Q: What does r2SCAN give for Al1 Fe1 W10 (P3m1)?
A: The total magnetic moment per atom is 0.00 μB/atom.

Task: estimate the r2SCAN+D4 result for Bi1 Cl1 O3 Te1 (Pnma).
Answer: total magnetic moment per atom 0.00 μB/atom

Task: estimate the r2SCAN+rVV10 result for In2Se3 (I41/amd).
Answer: total magnetic moment per atom 0.00 μB/atom

Task: estimate the r2SCAN result for Nb1 Sb1 Ta1 (P4/nmm).
Answer: total magnetic moment per atom 0.00 μB/atom

Q: What does r2SCAN give for Au2 Ca5 Pb4 (Pbam)?
A: The total magnetic moment per atom is 0.00 μB/atom.

Task: estimate the r2SCAN result for Ga2 Li2 Mg1 N8 Sr4 Zn3 (P1).
Answer: total magnetic moment per atom 0.00 μB/atom

Task: estimate the r2SCAN result for Gd5Si3O12N (P63/m) (remark: the magnetic order is undecided).
Answer: total magnetic moment per atom 0.00 μB/atom

Q: What does HSE06 give for Fe2 Ni6 O9 (R-3)?
A: The total magnetic moment per atom is 0.00 μB/atom.

Task: estimate the PBEsol result for LiZr3Ni2N (Fd-3m).
Answer: total magnetic moment per atom 0.00 μB/atom

Q: What does r2SCAN give for Mn2Co2GeSi (P4mm)?
A: The total magnetic moment per atom is 0.00 μB/atom.

Task: estimate the r2SCAN result for Pt4 Rh1 (I4/m).
Answer: total magnetic moment per atom 0.48 μB/atom

Q: What does r2SCAN+rVV10 give for P1 Rh1 Sb1 (P2_1/c)?
A: The total magnetic moment per atom is 0.00 μB/atom.

Task: estimate the r2SCAN+rVV10 result for Bi1 Nb2 S4 (C2/m).
Answer: total magnetic moment per atom 0.00 μB/atom

Task: estimate the r2SCAN result for Ca3 La5 N7 (R3m).
Answer: total magnetic moment per atom 0.00 μB/atom

Task: estimate the r2SCAN result for Co3 Ir1 (C2/m).
Answer: total magnetic moment per atom 1.53 μB/atom

Q: What does r2SCAN give for Ag1 O2 P1 Y2 (P6_3/mmc)?
A: The total magnetic moment per atom is 0.00 μB/atom.